{"compound": "Si", "system": "H interstitial, lowest-energy configuration for each charge state", "method": "r2SCAN", "lowest principal value of the elastic dipole (positive if it expands the crystal) (charge -1, Fermi level at the valence band top) [eV]": -1.2, "middle principal value of the elastic dipole (positive if it expands the crystal) (charge -1, Fermi level at the valence band top) [eV]": 0.9, "highest principal value of the elastic dipole (positive if it expands the crystal) (charge -1, Fermi level at the valence band top) [eV]": 0.9}
{"compound": "ferroelectric orthorhombic HfO2", "system": "Hf-site vacancy neighboring a W atom occupying a Hf lattice site, most stable configuration on the diffusion path", "method": "r2SCAN", "remark": "a rival form or path lies close; not checked against measurements", "lowest principal value of the elastic dipole (positive if it expands the crystal) (charge -2, Fermi level at the valence band top) [eV]": 3.9, "middle principal value of the elastic dipole (positive if it expands the crystal) (charge -2, Fermi level at the valence band top) [eV]": 8.1, "highest principal value of the elastic dipole (positive if it expands the crystal) (charge -2, Fermi level at the valence band top) [eV]": 11.5}
{"compound": "monoclinic ZrO2", "system": "O-site vacancy neighboring a C atom occupying an O lattice site, most stable configuration on the diffusion path", "method": "r2SCAN", "remark": "not checked against measurements", "lowest principal value of the elastic dipole (positive if it expands the crystal) (charge 0) [eV]": 3.3, "middle principal value of the elastic dipole (positive if it expands the crystal) (charge 0) [eV]": 5.5, "highest principal value of the elastic dipole (positive if it expands the crystal) (charge 0) [eV]": 8.2}
{"compound": "GaN", "system": "Ni interstitial, lowest-energy configuration for each charge state", "method": "DD-r²SCAN", "remark": "not checked against measurements", "lowest principal value of the elastic dipole (positive if it expands the crystal) (charge 0) [eV]": 14.8, "middle principal value of the elastic dipole (positive if it expands the crystal) (charge 0) [eV]": 15.4, "highest principal value of the elastic dipole (positive if it expands the crystal) (charge 0) [eV]": 19.5}
{"compound": "4H-SiC", "system": "Co atom occupying a Si lattice site, lowest-energy configuration for each charge state", "method": "HSE06", "remark": "not checked against measurements", "lowest principal value of the elastic dipole (positive if it expands the crystal) (charge -2, Fermi level at the valence band top) [eV]": 5.1, "middle principal value of the elastic dipole (positive if it expands the crystal) (charge -2, Fermi level at the valence band top) [eV]": 5.1, "highest principal value of the elastic dipole (positive if it expands the crystal) (charge -2, Fermi level at the valence band top) [eV]": 13.3}
{"compound": "β-Si3N4", "system": "N-site vacancy neighboring a C atom occupying a N lattice site, lowest-energy configuration for each charge state", "method": "r2SCAN", "remark": "not checked against measurements", "lowest principal value of the elastic dipole (positive if it expands the crystal) (charge +2, Fermi level at the valence band top) [eV]": 5.3, "middle principal value of the elastic dipole (positive if it expands the crystal) (charge +2, Fermi level at the valence band top) [eV]": 14.2, "highest principal value of the elastic dipole (positive if it expands the crystal) (charge +2, Fermi level at the valence band top) [eV]": 22.2}
{"compound": "AlN", "system": "Sn atom occupying an Al lattice site, lowest-energy configuration for each charge state", "method": "HSE06", "remark": "not checked against measurements", "lowest principal value of the elastic dipole (positive if it expands the crystal) (charge +1, Fermi level at the valence band top) [eV]": 6.6, "middle principal value of the elastic dipole (positive if it expands the crystal) (charge +1, Fermi level at the valence band top) [eV]": 6.6, "highest principal value of the elastic dipole (positive if it expands the crystal) (charge +1, Fermi level at the valence band top) [eV]": 15.7}
{"compound": "bixbyite In2O3", "system": "vanadium atom occupying an In lattice site, lowest-energy configuration for each charge state", "method": "HSE06", "remark": "not checked against measurements", "lowest principal value of the elastic dipole (positive if it expands the crystal) (charge +2, Fermi level at the valence band top) [eV]": -7.6, "middle principal value of the elastic dipole (positive if it expands the crystal) (charge +2, Fermi level at the valence band top) [eV]": -7.4, "highest principal value of the elastic dipole (positive if it expands the crystal) (charge +2, Fermi level at the valence band top) [eV]": -3.3}
{"compound": "β-Ga2O3", "space_group": "C2/m", "system": "Li on Ga's site next to a vacancy of O, in its lowest form at each charge", "method": "HSE06", "remark": "the supercell may bias an open shell's anisotropy; not checked against measurements", "lowest principal value of the elastic dipole (positive if it expands the crystal) (charge +1, Fermi level at the valence band top) [eV]": 1.8, "middle principal value of the elastic dipole (positive if it expands the crystal) (charge +1, Fermi level at the valence band top) [eV]": 3.1, "highest principal value of the elastic dipole (positive if it expands the crystal) (charge +1, Fermi level at the valence band top) [eV]": 6.6}
{"compound": "GaP", "system": "Si interstitial, most stable configuration on the diffusion path", "method": "HSE06", "remark": "a rival form or path lies close; not checked against measurements", "lowest principal value of the elastic dipole (positive if it expands the crystal) (charge 0) [eV]": 5.8, "middle principal value of the elastic dipole (positive if it expands the crystal) (charge 0) [eV]": 11.5, "highest principal value of the elastic dipole (positive if it expands the crystal) (charge 0) [eV]": 22.3}
{"compound": "cubic diamond (C)", "system": "Ga on a lattice site, lowest-energy configuration for each charge state", "method": "DD-r²SCAN", "lowest principal value of the elastic dipole (positive if it expands the crystal) (charge +1, Fermi level at the valence band top) [eV]": 28.2, "middle principal value of the elastic dipole (positive if it expands the crystal) (charge +1, Fermi level at the valence band top) [eV]": 28.2, "highest principal value of the elastic dipole (positive if it expands the crystal) (charge +1, Fermi level at the valence band top) [eV]": 38.1}
{"compound": "HfZrO4", "space_group": "#7", "system": "S atom occupying an O lattice site, ordered alloy, ground-state structure in each charge state", "method": "DD-r²SCAN", "remark": "the supercell may bias an open shell's anisotropy; not checked against measurements", "lowest principal value of the elastic dipole (positive if it expands the crystal) (charge -1, Fermi level at the valence band top) [eV]": 6.8, "middle principal value of the elastic dipole (positive if it expands the crystal) (charge -1, Fermi level at the valence band top) [eV]": 17.8, "highest principal value of the elastic dipole (positive if it expands the crystal) (charge -1, Fermi level at the valence band top) [eV]": 27.3}
{"compound": "corundum (Al2O3)", "system": "Be interstitial, most stable configuration on the diffusion path", "method": "HSE06", "remark": "not checked against measurements", "lowest principal value of the elastic dipole (positive if it expands the crystal) (charge +2, Fermi level at the valence band top) [eV]": -4.0, "middle principal value of the elastic dipole (positive if it expands the crystal) (charge +2, Fermi level at the valence band top) [eV]": -4.0, "highest principal value of the elastic dipole (positive if it expands the crystal) (charge +2, Fermi level at the valence band top) [eV]": 28.9}
{"compound": "InGaZnO4", "space_group": "#10", "system": "Ta atom occupying a Ga lattice site, ordered cation arrangement, most stable geometry at each charge q", "method": "r2SCAN", "remark": "not checked against measurements", "lowest principal value of the elastic dipole (positive if it expands the crystal) (charge +2, Fermi level at the valence band top) [eV]": 7.0, "middle principal value of the elastic dipole (positive if it expands the crystal) (charge +2, Fermi level at the valence band top) [eV]": 9.4, "highest principal value of the elastic dipole (positive if it expands the crystal) (charge +2, Fermi level at the valence band top) [eV]": 20.6}